DFT results

Formula, Symmetry, Case, Method, Remark, Result
rhombohedral Al2 C1 S1, R3m, -2% biaxial strain in the (0001) plane, DFT-PBE, -, ΔE vs. the undeformed cell 11.09 meV/atom; mean in-plane stress σ∥ (positive = tensile) -5.819 GPa
tetragonal Ge2 Pt3 Si1 Ti3, I-4m2, +3% biaxial strain in the (001) plane, PET-OMAD-S (machine-learned potential), -, ΔE vs. the undeformed cell 18.00 meV/atom; mean in-plane stress σ∥ (positive = tensile) 5.739 GPa
monoclinic Al1 In2 O6 Sc1, Cm, -2% uniaxial strain along [100], DFT-PBE, -, ΔE vs. the undeformed cell 1.289 meV/atom; uniaxial stress σ (positive in tension) -1.660 GPa
monoclinic C1 N3 Ti4, C2/m, -1.2% biaxial strain in the (001) plane, GFN1-xTB (tight binding), -, ΔE vs. the undeformed cell 3.140 meV/atom; mean in-plane stress σ∥ (positive = tensile) -5.082 GPa
tetragonal Al3 As2 Sb1, I-4m2, "+1.5% uniaxial strain along [001], other dimensions held", MACE-MPA-0 (machine-learned potential), -, ΔE vs. the undeformed cell 1.620 meV/atom; uniaxial stress σ (positive in tension) 1.357 GPa
tetragonal Nb2 Ru5 Ta3, P4/mmm, -2% biaxial strain in the (110) plane, DFT-PBEsol, doubtful, ΔE vs. the undeformed cell 12.07 meV/atom
Mo4S4SeTe3, P3m1, +4.5% shear strain between [11-20] and [1-100], PBE+D3(BJ), -, ΔE vs. the undeformed cell 9.103 meV/atom; shear stress 3.165 GPa
hexagonal BN, -, -0.75% uniaxial strain along [1-100], GFN1-xTB (tight binding), -, ΔE vs. the undeformed cell 1.251 meV/atom; uniaxial stress σ (positive in tension) -5.869 GPa
Al4TeSeS2, P3m1, +1.5% uniaxial strain along [1-100], PBE+D3(BJ), -, ΔE vs. the undeformed cell 1.364 meV/atom; uniaxial stress σ (positive in tension) 1.285 GPa
orthorhombic Ag1 Bi1 I4, Imma, +4.5% shear strain between [100] and [001], vdW-DF, -, ΔE vs. the undeformed cell 1.489 meV/atom; shear stress 0.240 GPa
cubic Ge1 Hf1 Ni1, F-43m, +1% biaxial strain in the (001) plane, DFT-PBEsol, -, ΔE vs. the undeformed cell 2.885 meV/atom; mean in-plane stress σ∥ (positive = tensile) 2.907 GPa
wurtzite CdSe, -, -1.6% biaxial strain in the (11-20) plane, PBE+D3(BJ), -, ΔE vs. the undeformed cell 2.755 meV/atom; mean in-plane stress σ∥ (positive = tensile) -0.927 GPa
Cr1 O6 W1, -, "two-dimensional crystal, +2% biaxial strain in its plane", DFT-PBE, -, ΔE vs. the undeformed cell 3.344 meV/atom; average in-plane stress (tensile positive) 1.806 N/m
orthorhombic As1 Nb1 P1 Ta1, Imm2, -1.5% biaxial strain in the (001) plane, DFT-r2SCAN, -, ΔE vs. the undeformed cell 8.717 meV/atom; mean in-plane stress σ∥ (positive = tensile) -5.592 GPa
hexagonal In2 Mn1 O6 Ti1, P-6m2, -2% uniaxial strain along [11-20], MACE-MPA-0 (machine-learned potential), -, ΔE vs. the undeformed cell 1.754 meV/atom; uniaxial stress σ (positive in tension) -2.249 GPa
LuScTa2O8, Cm, "-3% uniaxial strain along [100], other dimensions held", DFT-PBE, -, ΔE vs. the undeformed cell 10.72 meV/atom; uniaxial stress σ (positive in tension) -7.589 GPa